Calculated properties

Li₂₄CuZn₇P₄ (0001) in P3m1 | DFT (r2SCAN) (remark: on the first side of (0001), with the saddle 0.09 eV below the gas) | r2SCAN E_act for surface dissociation of N₂ (gas-phase initial state) 0.00 eV